Simulation summary

1. ordered Ge$_{0.6}$Sn$_{0.4}$S$_{0.4}$Te$_{0.6}$ (R3m): PET-OMat-S (machine-learned potential) Voigt–Reuss–Hill shear modulus 15.66 GPa, Young's modulus (Voigt–Reuss–Hill average) 40.20 GPa, C$_{11}$ 67.05 GPa, C$_{12}$ 22.59 GPa, C$_{13}$ 22.03 GPa, C$_{33}$ 31.62 GPa
2. ordered LiMg$_{0.5}$Zn$_{0.5}$N (R3m): PET-OMat-S (machine-learned potential) Voigt–Reuss–Hill shear modulus 79.49 GPa, Young's modulus (Voigt–Reuss–Hill average) 190.6 GPa, C$_{11}$ 206.8 GPa, C$_{12}$ 47.17 GPa, C$_{13}$ 62.91 GPa, C$_{33}$ 190.8 GPa
3. PtNiCs$_{4}$Se$_{4}$ (Cm): SevenNet-l3i5 (machine-learned potential) Voigt–Reuss–Hill shear modulus 8.81 GPa, Young's modulus (Voigt–Reuss–Hill average) 22.96 GPa, isotropic Poisson ratio (VRH) 0.303, v$_{L}$ (polycrystal) 2.421 km/s, aggregate shear-wave velocity V$_{S}$ 1.286 km/s, θ$_{D}$ from the mean sound velocity 131.6 K
4. CrTi$_{5}$N$_{6}$ (C2/m): SevenNet-0 (machine-learned potential) (remark: not the ground state) Voigt–Reuss–Hill shear modulus 105.7 GPa, Young's modulus (Voigt–Reuss–Hill average) 278.7 GPa, isotropic Poisson ratio (VRH) 0.318, v$_{L}$ (polycrystal) 8.497 km/s, aggregate shear-wave velocity V$_{S}$ 4.393 km/s, θ$_{D}$ from the mean sound velocity 691.8 K
5. Zn$_{3}$Sb$_{2}$ (P$\bar{3}$m1): MACE-MPA-0 (machine-learned potential) Voigt–Reuss–Hill shear modulus 15.45 GPa, Young's modulus (Voigt–Reuss–Hill average) 41.72 GPa, C$_{11}$ 64.49 GPa, C$_{12}$ 38.45 GPa, C$_{13}$ 31.69 GPa, C$_{33}$ 86.04 GPa
6. Zr4ZnSnC2 (P-6m2): PET-OMat-S (machine-learned potential) Voigt–Reuss–Hill shear modulus 61.88 GPa, Young's modulus (Voigt–Reuss–Hill average) 156.3 GPa, C$_{11}$ 223.4 GPa, C$_{12}$ 75.15 GPa, C$_{13}$ 61.08 GPa, C$_{33}$ 161.3 GPa
7. ZnIn2SnN4 (Pm): PET-OMAD-S (machine-learned potential) Voigt–Reuss–Hill shear modulus 55.04 GPa, Young's modulus (Voigt–Reuss–Hill average) 145.1 GPa, isotropic Poisson ratio (VRH) 0.318, v$_{L}$ (polycrystal) 5.541 km/s, aggregate shear-wave velocity V$_{S}$ 2.863 km/s, θ$_{D}$ from the mean sound velocity 391.2 K
8. HfWSi$_{3}$C$_{5}$ (P3m1): PET-OMat-S (machine-learned potential) Voigt–Reuss–Hill shear modulus 82.07 GPa, Young's modulus (Voigt–Reuss–Hill average) 214.4 GPa, C$_{11}$ 321.5 GPa, C$_{12}$ 107.6 GPa, C$_{13}$ 105.4 GPa, C$_{33}$ 386.2 GPa
9. HgLiCsTe$_{2}$ (I$\bar{4}$m2): PET-MAD-S 1.6 (machine-learned potential) Voigt–Reuss–Hill shear modulus 12.09 GPa, Young's modulus (Voigt–Reuss–Hill average) 29.99 GPa, C$_{11}$ 45.04 GPa, C$_{12}$ 3.75 GPa, C$_{13}$ 11.20 GPa, C$_{33}$ 31.46 GPa
10. CrPt7 (I4/mmm): MACE-MPA-0 (machine-learned potential) Voigt–Reuss–Hill shear modulus 78.75 GPa, Young's modulus (Voigt–Reuss–Hill average) 213.8 GPa, C$_{11}$ 328.5 GPa, C$_{12}$ 219.0 GPa, C$_{13}$ 207.4 GPa, C$_{33}$ 329.1 GPa
11. Ni$_{2}$CoTa (Pmmn): EAM (force field) Voigt–Reuss–Hill shear modulus 78.45 GPa, Young's modulus (Voigt–Reuss–Hill average) 209.2 GPa, relative total energy (Amm2 phase taken as zero) -0.010 meV atom⁻¹, isotropic Poisson ratio (VRH) 0.333, v$_{L}$ (polycrystal) 5.049 km/s, aggregate shear-wave velocity V$_{S}$ 2.526 km/s
12. SnGeS2Se2 (Cm): PET-MAD-S 1.6+D3(BJ) (machine-learned potential) Voigt–Reuss–Hill shear modulus 19.11 GPa, Young's modulus (Voigt–Reuss–Hill average) 49.29 GPa, isotropic Poisson ratio (VRH) 0.289
13. Pt4NiCu5 (P4/mmm): PET-OMat-S (machine-learned potential) Voigt–Reuss–Hill shear modulus 56.19 GPa, Young's modulus (Voigt–Reuss–Hill average) 152.9 GPa, C$_{11}$ 279.0 GPa, C$_{12}$ 123.5 GPa, C$_{13}$ 165.2 GPa, C$_{33}$ 191.1 GPa
14. LiAlSe2 (I-42d): SevenNet-0 (machine-learned potential) Voigt–Reuss–Hill shear modulus 18.47 GPa, Young's modulus (Voigt–Reuss–Hill average) 47.15 GPa, C$_{11}$ 50.94 GPa, C$_{12}$ 21.89 GPa, C$_{13}$ 29.54 GPa, C$_{33}$ 53.70 GPa
15. CaTiP2O8 (C2/m): MACE-MPA-0 (machine-learned potential) Voigt–Reuss–Hill shear modulus 49.33 GPa, Young's modulus (Voigt–Reuss–Hill average) 119.3 GPa, isotropic Poisson ratio (VRH) 0.209, v$_{L}$ (polycrystal) 6.675 km/s, aggregate shear-wave velocity V$_{S}$ 4.049 km/s, θ$_{D}$ from the mean sound velocity 569.8 K
16. CsSbTe$_{2}$ (R3m): PET-OMat-S (machine-learned potential) Voigt–Reuss–Hill shear modulus 11.17 GPa, Young's modulus (Voigt–Reuss–Hill average) 28.73 GPa, C$_{11}$ 33.10 GPa, C$_{12}$ 12.76 GPa, C$_{13}$ 17.57 GPa, C$_{33}$ 42.46 GPa
17. TaNi$_{2}$YO$_{6}$ (R3): PBEsol Voigt–Reuss–Hill shear modulus 59.83 GPa, Young's modulus (Voigt–Reuss–Hill average) 160.1 GPa, C$_{11}$ 252.3 GPa, C$_{12}$ 138.7 GPa, C$_{13}$ 123.1 GPa
18. HgPd$_{5}$ (P4/mmm): PET-OMAD-S (machine-learned potential) Voigt–Reuss–Hill shear modulus 45.42 GPa, Young's modulus (Voigt–Reuss–Hill average) 125.4 GPa, C$_{11}$ 225.2 GPa, C$_{12}$ 130.8 GPa, C$_{13}$ 163.6 GPa, C$_{33}$ 205.1 GPa
19. NiCoB$_{2}$ (Amm2): PET-OMat-S (machine-learned potential) Voigt–Reuss–Hill shear modulus 119.9 GPa, Young's modulus (Voigt–Reuss–Hill average) 314.2 GPa, isotropic Poisson ratio (VRH) 0.310, v$_{L}$ (polycrystal) 7.718 km/s, aggregate shear-wave velocity V$_{S}$ 4.052 km/s, θ$_{D}$ from the mean sound velocity 677.0 K
20. ZnFe$_{3}$Hf$_{4}$ (P4/mmm): SevenNet-l3i5 (machine-learned potential) Voigt–Reuss–Hill shear modulus 29.08 GPa, Young's modulus (Voigt–Reuss–Hill average) 82.20 GPa, C$_{11}$ 227.2 GPa, C$_{12}$ 130.1 GPa, C$_{13}$ 127.4 GPa, C$_{33}$ 205.1 GPa
21. BiScTe (P4/nmm): LDA Voigt–Reuss–Hill shear modulus 31.32 GPa, Young's modulus (Voigt–Reuss–Hill average) 81.82 GPa, C$_{11}$ 111.6 GPa, C$_{12}$ 76.77 GPa, C$_{13}$ 33.08 GPa, C$_{33}$ 126.9 GPa
22. VInSrBaO$_{6}$ (F$\bar{4}$3m): PET-OMat-S (machine-learned potential) Voigt–Reuss–Hill shear modulus 67.87 GPa, Young's modulus (Voigt–Reuss–Hill average) 175.6 GPa, C$_{11}$ 245.3 GPa, C$_{12}$ 90.15 GPa, C$_{44}$ 62.08 GPa, isotropic Poisson ratio (VRH) 0.294
23. SO$_{3}$ (R$\bar{3}$c): PET-MAD-S 1.6 (machine-learned potential) Voigt–Reuss–Hill shear modulus 226.2 GPa, Young's modulus (Voigt–Reuss–Hill average) 498.0 GPa, C$_{11}$ 447.4 GPa, C$_{12}$ 20.56 GPa, C$_{13}$ 94.64 GPa, C$_{33}$ 596.4 GPa
24. Sc3PtNi2 (P4/mmm): MACE-MPA-0 (machine-learned potential) Voigt–Reuss–Hill shear modulus 44.00 GPa, Young's modulus (Voigt–Reuss–Hill average) 117.1 GPa, C$_{11}$ 169.4 GPa, C$_{12}$ 83.78 GPa, C$_{13}$ 87.89 GPa, C$_{33}$ 179.9 GPa
25. Fe$_{2}$MnTi$_{3}$ (P4/mmm): PET-OMat-S (machine-learned potential) Voigt–Reuss–Hill shear modulus 82.09 GPa, Young's modulus (Voigt–Reuss–Hill average) 213.6 GPa, C$_{11}$ 337.8 GPa, C$_{12}$ 101.9 GPa, C$_{13}$ 97.68 GPa, C$_{33}$ 338.7 GPa
26. ZrS$_{2}$ (P6$_{3}$mc): r2SCAN+D3(BJ) Voigt–Reuss–Hill shear modulus 22.64 GPa, Young's modulus (Voigt–Reuss–Hill average) 56.53 GPa, C$_{11}$ 141.5 GPa, C$_{12}$ 28.90 GPa, C$_{13}$ 9.42 GPa
27. Ag$_{2}$PtTi (P2$_{1}$/m): PET-OMat-S (machine-learned potential) Voigt–Reuss–Hill shear modulus 47.28 GPa, Young's modulus (Voigt–Reuss–Hill average) 125.7 GPa, isotropic Poisson ratio (VRH) 0.329, v$_{L}$ (polycrystal) 4.038 km/s, aggregate shear-wave velocity V$_{S}$ 2.037 km/s, θ$_{D}$ from the mean sound velocity 266.0 K
28. Al$_{7}$PSb$_{6}$ (I$\bar{4}$m2): PET-MAD-S 1.6+D3(BJ) (machine-learned potential) Voigt–Reuss–Hill shear modulus 30.23 GPa, Young's modulus (Voigt–Reuss–Hill average) 76.75 GPa, C$_{11}$ 100.3 GPa, C$_{12}$ 23.15 GPa, C$_{13}$ 42.28 GPa, C$_{33}$ 83.26 GPa
29. CdTi$_{2}$I$_{4}$ (C2/m): SOGGA Voigt–Reuss–Hill shear modulus 10.68 GPa, Young's modulus (Voigt–Reuss–Hill average) 26.12 GPa, isotropic Poisson ratio (VRH) 0.223, v$_{L}$ (polycrystal) 2.348 km/s, aggregate shear-wave velocity V$_{S}$ 1.401 km/s, θ$_{D}$ from the mean sound velocity 146.6 K
30. ZrCa$_{2}$O$_{2}$Se$_{2}$ (I4/mmm): SevenNet-0 (machine-learned potential) Voigt–Reuss–Hill shear modulus 43.35 GPa, Young's modulus (Voigt–Reuss–Hill average) 110.6 GPa, C$_{11}$ 205.1 GPa, C$_{12}$ 68.58 GPa, C$_{13}$ 35.24 GPa, C$_{33}$ 103.5 GPa
31. HgCu$_{2}$SiSeS$_{2}$Te (Cm): PBEsol Voigt–Reuss–Hill shear modulus 24.58 GPa, Young's modulus (Voigt–Reuss–Hill average) 65.89 GPa, isotropic Poisson ratio (VRH) 0.341, v$_{L}$ (polycrystal) 4.109 km/s, aggregate shear-wave velocity V$_{S}$ 2.020 km/s
32. RuCu3Al4 (P4/mmm): MACE-MPA-0 (machine-learned potential) Voigt–Reuss–Hill shear modulus 61.07 GPa, Young's modulus (Voigt–Reuss–Hill average) 160.0 GPa, C$_{11}$ 201.3 GPa, C$_{12}$ 110.4 GPa, C$_{13}$ 112.7 GPa, C$_{33}$ 191.8 GPa